Calculated properties

We ran HSE on a C substitutional on O next to a Ca substitutional on Al in α-Al₂O₃ [R3̄c] (charge 0, spin 1/2, about C1 symmetry, nucleus: Ca with 5 O at 2.10 to 2.48 Å and 1 C at 2.31 Å, part of the defect, 2.31 Å from the atom with the most spin) (remark: this charge is never the stable one; the isotropic part lacks core polarization) and found that its Ca-43 hyperfine principal value with the smallest modulus is 1.01 MHz, its Ca-43 hyperfine principal value with the intermediate modulus is 3.47 MHz and its largest-magnitude principal value of the ⁴³Ca hyperfine tensor is 3.77 MHz. We ran HSE on a Ca substitutional on Al next to a Ga substitutional on Al in 2H-AlN (charge 0, spin 1/2, about C1 symmetry, nucleus: Ca with 5 N at 2.18 to 2.92 Å, part of the defect, 2.22 Å from the atom with the most spin) (remark: the isotropic part lacks core polarization) and found that its Ca-43 hyperfine principal value with the smallest modulus is -5.89 MHz, its Ca-43 hyperfine principal value with the intermediate modulus is -6.01 MHz and its largest-magnitude principal value of the ⁴³Ca hyperfine tensor is -29.9 MHz. We ran HSE on a Ca substitutional on Hf next to a H interstitial in monoclinic HfO₂ [P2₁/c] (charge 0, spin 1/2, about C1 symmetry, nucleus: Ca with 1 H at 2.18 Å and 7 O at 2.21 to 2.48 Å, part of the defect, 2.48 Å from the atom with the most spin) (remark: this charge is never the stable one; the isotropic part lacks core polarization) and found that its Ca-43 hyperfine principal value with the smallest modulus is 0.94 MHz, its Ca-43 hyperfine principal value with the intermediate modulus is 0.97 MHz and its largest-magnitude principal value of the ⁴³Ca hyperfine tensor is -2.76 MHz. When a Ca substitutional on Ga next to a F interstitial in hexagonal GaN (charge -1, spin 1/2, about C1 symmetry, nucleus: Ca with 1 F at 2.19 Å and 4 N at 2.22 to 2.40 Å, part of the defect, 2.4 Å from the atom with the most spin) is calculated with HSE (remark: the isotropic part lacks core polarization), the Ca-43 hyperfine principal value with the smallest modulus is -4.65 MHz, the Ca-43 hyperfine principal value with the intermediate modulus is -4.82 MHz and the largest-magnitude principal value of the ⁴³Ca hyperfine tensor is -16.6 MHz.